Compound & Space group & System & Functional & Volume [Å³ per atom] \\
\hline
rhombohedral Rb2InIrTe2S2 & R-3m & - & r2SCAN+rVV10 & 27.2 \\
cubic intermetallic NiPtAl2 & Fm-3m & - & r²SCAN & 13.2 \\
MnFeCo2 & Fm-3m & - & r²SCAN & 11.5 \\
RbKPd4 & F-43m & - & r²SCAN & 20.6 \\
Zr3Os2Hg2 & R3 & - & r²SCAN & 19.1 \\
rhombohedral BaZnAl4Si2 (barium zinc aluminum silicide) & R3m & - & r²SCAN & 22.3 \\
orthorhombic CuBSeS & Pna21 & - & r²SCAN & 15.4 \\
monoclinic HfSn3O8 (hafnium tin oxide) & P2/c & - & r²SCAN & 12.0 \\
orthorhombic TiSi (titanium silicide) & Pnma & - & r²SCAN & 14.8 \\
triclinic NdYBI2Br6 & P1 & - & r²SCAN & 42.3 \\
monoclinic Li2NbPN4 & Pc & - & r²SCAN & 11.3 \\
triclinic K6Pt2(HSO3)(HSeO3)(SO3)2Cl4 & P1 & - & r²SCAN & 18.8 \\
hexagonal Ti6RuTe2 (titanium ruthenium telluride) & P-62m & - & r²SCAN & 17.8 \\
cubic YbHf7O6N6 & Pa-3 & - & r²SCAN & 12.8 \\
trigonal Sr7BeMn16F48 (strontium beryllium manganese fluoride) & P31m & - & HSE & 15.4 \\
Ti3Sn2N2 & R-3m & - & GGA-PBEsol & 14.2 \\
monoclinic ThAl4C4 (thorium aluminum carbide) & P2/m & - & r²SCAN & 14.3 \\
orthorhombic AcRhSi3 (actinium rhodium silicide) & Cmmm & - & r²SCAN & 20.4 \\
orthorhombic intermetallic TbPdGa & Pnma & - & r²SCAN & 19.6 \\
W2Re5CN2 & P-6m2 & - & r²SCAN & 12.0 \\
monoclinic Cu2ZnSnTeSe3 & Cm & - & r2SCAN+rVV10 & 24.1 \\
orthorhombic intermetallic Sc3Ir & Cmcm & - & r²SCAN & 21.3 \\
Cs2Sc6Se9 & P-31m & - & r²SCAN & 27.3 \\
monoclinic Ac4Ga2PN5 & C2/c & - & r2SCAN+rVV10 & 18.9 \\
monoclinic NdCu16Zn7AlGe7S32 & Cm & - & B3LYP & 20.2 \\
PtSbTe & P213 & - & r2SCAN+rVV10 & 23.7 \\
BaSrSiS4 & Pnma & - & r²SCAN & 25.0 \\
monoclinic Cs4Na2Li2Cu2Ga2Se5S3 & C2 & - & HSEsol & 25.9 \\
Sc6Ta3C6S2Br & P63/mmc & no spin & r²SCAN & 13.8 \\
orthorhombic Sc2SiO5 & Pnnm & - & r²SCAN & 13.6 \\
monoclinic ReIrSi2 (rhenium iridium silicide) & P21 & - & r²SCAN & 13.7 \\
rhombohedral Hf5B12 (hafnium boride) & R-3m & - & r²SCAN & 10.3 \\